Computed values

* InK₂NaSb₂ (space group Cmce, orthorhombic), (110) surface plane, outermost layer K, subsurface Sb and Na, from the bulk band edges: HSE06 hybrid DFT E_vac − E_CBM 2.6 eV